First-principles data

Sc25Cd2N27 (space group I4/mmm, #139), intermediate pair configuration / PET-OMat-S (machine-learned potential) / interaction energy of the pair (negative for attraction) 0.462 eV
Cr7Co (space group P4/mmm, #123), intermediate pair configuration / DFT (PBEsol) (remark: doubtful: the cells may be in different spin or electronic states, so their differences needn't come from the stated change) / interaction energy of the pair (negative for attraction) -0.140 eV
Ag9Ga2Sn16 (space group Cm), close pair / r²SCAN+SOC (remark: doubtful: it includes the strain energy of another functional's geometry) / interaction energy of the pair (negative for attraction) 0.048 eV
Zr6PS9Te2, 2D form, dopants far apart / hybrid DFT (HSE06) (remark: doubtful: it includes the strain energy of another functional's geometry) / interaction energy of the pair (negative for attraction) -1.068 eV
CdAg5Al10 (space group Cm, #8), dopants far apart / DFT (PBEsol) (remark: doubtful: the cells may differ in a second way, such as a distortion that only some of them made, so their differences needn't come from the stated change) / interaction energy of the pair (negative for attraction) -0.138 eV
Ag10Au2AlSn3 (space group Pmm2, #25), short dopant–dopant distance / HISS (remark: doubtful: it includes the strain energy of another functional's geometry) / interaction energy of the pair (negative for attraction) 0.119 eV
InSn5Ge6Si4 (space group P1), far pair / DFT (r2SCAN) (remark: doubtful: the reference from which the result counts may be unsound) / interaction energy of the pair (negative for attraction) 0.156 eV
Sc8S4AsSe7 (space group C2, #5), short dopant–dopant distance / DFT-LDA (remark: doubtful: it includes the strain energy of another functional's geometry) / interaction energy of the pair (negative for attraction) -0.913 eV
ordered Mg0.25Zn0.625Cd0.125Se (space group P-42m, #111), intermediate pair configuration / MS0 (remark: doubtful: it includes the strain energy of another functional's geometry) / interaction energy of the pair (negative for attraction) -0.107 eV
Ga3Al19In2Sb24 (space group P31m, #157), intermediate pair configuration / HISS (remark: doubtful: it includes the strain energy of another functional's geometry) / interaction energy of the pair (negative for attraction) -0.030 eV
ordered Mg0.125Cd0.875Se0.5Te0.5 (space group Cm, #8), short dopant–dopant distance / PET-OMAD-S (machine-learned potential) (remark: doubtful: the cells may differ in a second way, such as a distortion that only some of them made, so their differences needn't come from the stated change) / interaction energy of the pair (negative for attraction) -0.252 eV
AlFe9Si6 (space group P1, #1), intermediate pair configuration / DFT (r2SCAN) (remark: doubtful: the reference from which the result counts may be unsound) / interaction energy of the pair (negative for attraction) 0.861 eV
Ca2Co4Ga5Ge (space group P1), far pair / hybrid DFT (HSE06) (remark: doubtful: it includes the strain energy of another functional's geometry) / interaction energy of the pair (negative for attraction) -0.099 eV
Ga2Al9InP6Sb6 (space group P1, #1), short dopant–dopant distance / DFT (PBEsol) (remark: doubtful: the reference from which the result counts may be unsound) / interaction energy of the pair (negative for attraction) 0.018 eV
Ti5NbNi6Ag3 (space group Cm), far pair / DFT-LDA (remark: doubtful: it includes the strain energy of another functional's geometry) / interaction energy of the pair (negative for attraction) 0.009 eV
W8Ge2GaSi13 (space group Cm, #8), intermediate pair configuration / rev-vdW-DF2 (remark: doubtful: it includes the strain energy of another functional's geometry) / interaction energy of the pair (negative for attraction) 0.232 eV
Ga5SiP2As3Sb (space group Cm, #8), dopants far apart / hybrid DFT (HSE06) (remark: doubtful: it includes the strain energy of another functional's geometry) / interaction energy of the pair (negative for attraction) -0.239 eV
In8MgSe7 (space group P3m1, #156), dopants far apart / DFT-LDA (remark: doubtful: it includes the strain energy of another functional's geometry) / interaction energy of the pair (negative for attraction) -0.907 eV
Ti7RhAl4C4 (space group P-3m1), middle pair / DFT-LDA (remark: doubtful: it includes the strain energy of another functional's geometry) / interaction energy of the pair (negative for attraction) -0.214 eV
Ti8Al7Ge (space group Fmmm), middle pair / SOGGA (remark: doubtful: it includes the strain energy of another functional's geometry) / interaction energy of the pair (negative for attraction) 0.045 eV
ordered Cs2TlRhBr0.5Cl5.5 (space group Pm, #6), intermediate pair configuration / TM / interaction energy of the pair (negative for attraction) 0.000 eV
Ta6S11Br (space group P3, #143), dopants far apart / MACE-MPA-0 (machine-learned potential) (remark: doubtful: it includes the strain energy of another functional's geometry) / interaction energy of the pair (negative for attraction) -0.080 eV
Hf4Ti4Al15Ga (space group Imm2), close pair / PET-MAD-S 1.6 (machine-learned potential) / interaction energy of the pair (negative for attraction) 0.038 eV
Ta3Co6AsP5 (space group C2/m, #12), short dopant–dopant distance / PET-OMat-S (machine-learned potential) / interaction energy of the pair (negative for attraction) -0.032 eV
Sc2Co7NiAl2 (space group Pm, #6), dopants far apart / hybrid DFT (HSE06) (remark: doubtful: it includes the strain energy of another functional's geometry) / interaction energy of the pair (negative for attraction) 0.017 eV
PdSi7O16 (space group P1, #1), dopants far apart / DFT-LDA (remark: doubtful: it includes the strain energy of another functional's geometry) / interaction energy of the pair (negative for attraction) -0.322 eV
Ti7PtC5 (space group Cm, #8), short dopant–dopant distance / PET-OMat-S (machine-learned potential) / interaction energy of the pair (negative for attraction) 0.946 eV
Mg8O2AsS5 (space group P1, #1), short dopant–dopant distance / PET-OMat-S (machine-learned potential) / interaction energy of the pair (negative for attraction) -1.170 eV
Ba10Sr5O13Br2 (space group P1, #1), dopants far apart / r²SCAN+SOC (remark: doubtful: it includes the strain energy of another functional's geometry) / interaction energy of the pair (negative for attraction) 0.166 eV
RuSi7Ge8 (space group Cm, #8), short dopant–dopant distance / DFT (PBEsol) (remark: doubtful) / interaction energy of the pair (negative for attraction) 0.257 eV
Cs2Fe2TeI7 (space group P1, #1), intermediate pair configuration / hybrid DFT (HSE06) (remark: not the ground state; doubtful: it includes the strain energy of another functional's geometry) / interaction energy of the pair (negative for attraction) -0.786 eV
Ag4Zn2Sn2S2Te5I (space group P1, #1), dopants far apart / MS0 (remark: doubtful: it includes the strain energy of another functional's geometry) / interaction energy of the pair (negative for attraction) 0.037 eV